DFT results

IrBaP (P2_13), r2SCAN-relaxed structure by PBEsol -> ρ₀λ product (constant mean free path approximation) 38.1 ×10⁻¹⁶ Ω m²
Ir2La3 (R-3), r2SCAN-relaxed structure by HSE06 (remark: the structure isn't fully relaxed) -> ρλ along the a axis at constant λ 30.0 ×10⁻¹⁶ Ω m², ρλ along the c axis at constant λ 32.3 ×10⁻¹⁶ Ω m², constant-mean-free-path ρλ (harmonic mean over the three principal axes) 30.7 ×10⁻¹⁶ Ω m²
CsAuCl3 (Pm-3m), r2SCAN structure by PBEsol (remark: without dispersion, so weakly bound layers or chains may lie too far apart) -> ρ₀λ product (constant mean free path approximation) 30.4 ×10⁻¹⁶ Ω m²
Pt2ScSi (Cmcm), geometry optimized at the r²SCAN level, axis convention a < c < b by PBEsol -> ρλ along the a axis at constant λ 13.2 ×10⁻¹⁶ Ω m², ρ₀λ product along b (constant mean free path approximation) 33.4 ×10⁻¹⁶ Ω m², ρλ along the c axis at constant λ 34.2 ×10⁻¹⁶ Ω m², constant-mean-free-path ρλ (harmonic mean over the three principal axes) 22.2 ×10⁻¹⁶ Ω m²
SnSr (Cmcm), r²SCAN meta-GGA geometry, axes labelled b, a, c from longest to shortest by HSE06 -> ρλ along the a axis at constant λ 41.4 ×10⁻¹⁶ Ω m², ρ₀λ product along b (constant mean free path approximation) 78.8 ×10⁻¹⁶ Ω m², ρλ along the c axis at constant λ 29.5 ×10⁻¹⁶ Ω m², constant-mean-free-path ρλ (harmonic mean over the three principal axes) 42.4 ×10⁻¹⁶ Ω m²
Lu5Ge3 (P6_3/mcm), r2SCAN-relaxed structure by HSE06 -> ρλ along the a axis at constant λ 43.7 ×10⁻¹⁶ Ω m², ρλ along the c axis at constant λ 29.8 ×10⁻¹⁶ Ω m², constant-mean-free-path ρλ (harmonic mean over the three principal axes) 37.8 ×10⁻¹⁶ Ω m²
epsilon-NiIn (P6/mmm), r2SCAN structure by PBEsol -> ρλ along the a axis at constant λ 30.7 ×10⁻¹⁶ Ω m², ρλ along the c axis at constant λ 6.08 ×10⁻¹⁶ Ω m², constant-mean-free-path ρλ (harmonic mean over the three principal axes) 13.1 ×10⁻¹⁶ Ω m²
TiAl2 (I41/amd), r2SCAN structure by PBEsol -> ρλ along the a axis at constant λ 17.2 ×10⁻¹⁶ Ω m², ρλ along the c axis at constant λ 34.5 ×10⁻¹⁶ Ω m², constant-mean-free-path ρλ (harmonic mean over the three principal axes) 20.7 ×10⁻¹⁶ Ω m²